{"formula": "bilayer of SnSSe (S-Sn-Se from the bottom) sliding from AbC AbC to AbC BcA stacking", "case": "stacking notation starts at the bottom, capitals mark anions", "xc": "HSE06-D3(BJ) on r2SCAN+rVV10 geometries", "remark": "not checked against measurements", "change in the electrostatic potential offset (upper vacuum plateau minus lower) [mV]": 35.0, "switchable 2D sheet polarization (half the size of the change in dipole per area normal to the plane) [pC/m]": 0.155}
{"formula": "a bilayer of GaSe-type GaInTe2 (Te-Ga-In-Te from the bottom) sliding from AbbA BccB to AbbA CaaC stacking", "case": "sites lettered from the bottom, anions in capitals", "xc": "HSE06-D3(BJ) on r2SCAN+rVV10 geometries", "remark": "not checked against measurements", "change in the electrostatic potential offset (upper vacuum plateau minus lower) [mV]": 70.8, "switchable 2D sheet polarization (half the size of the change in dipole per area normal to the plane) [pC/m]": 0.313}
{"formula": "bilayer of α-In2Se3-type Ga2Te3, upper layer fourfold side up and lower layer fourfold side down, sliding from AbBcA BaCcB to AbBcA CbAaC stacking", "case": "stacking notation starts at the bottom, capitals mark anions", "xc": "HSE06-D3(BJ) on r2SCAN+rVV10 geometries", "remark": "not checked against measurements; a layer's own planes slip at some shifts, so it may keep its form only by symmetry", "change in the electrostatic potential offset (upper vacuum plateau minus lower) [mV]": -127.7, "switchable 2D sheet polarization (half the size of the change in dipole per area normal to the plane) [pC/m]": 0.565}
{"formula": "a bilayer of MoSiGeN4 (N-Ge-N-Mo-N-Si-N from the bottom) on WSi2N4 sliding from AbBcBbA BcCaCcB to AbBcBbA CaAbAaC stacking", "case": "sites lettered from the bottom, anions in capitals, strained to a common lattice", "xc": "HSE06-D3(BJ) on r2SCAN+rVV10 geometries", "remark": "not checked against measurements", "change in the electrostatic potential offset (upper vacuum plateau minus lower) [mV]": -221.1, "switchable 2D sheet polarization (half the size of the change in dipole per area normal to the plane) [pC/m]": 0.979}
{"formula": "bilayer of BiTeCl (Te-Bi-Cl from the bottom) on BiTeCl (Cl-Bi-Te from the bottom) sliding from AcB CaB to AcB AbC stacking", "case": "stacking notation starts at the bottom, capitals mark anions", "xc": "HSE06-D3(BJ) on r2SCAN+rVV10 geometries", "remark": "not checked against measurements", "change in the electrostatic potential offset (upper vacuum plateau minus lower) [mV]": 62.7, "switchable 2D sheet polarization (half the size of the change in dipole per area normal to the plane) [pC/m]": 0.278}
{"formula": "MoSSe bilayer undergoing AbA BcB → AbA CaC interlayer sliding, layers S-Mo-Se (lower) and Se-Mo-S (upper) counted from the bottom", "case": "under a normal load of 1 GPa, stacking sequence read from the bottom, uppercase = anion", "xc": "HSE06-D3(BJ) on r2SCAN+rVV10 geometries", "remark": "not checked against measurements", "change in the electrostatic potential offset (upper vacuum plateau minus lower) [mV]": 93.2, "switchable 2D sheet polarization (half the size of the change in dipole per area normal to the plane) [pC/m]": 0.412}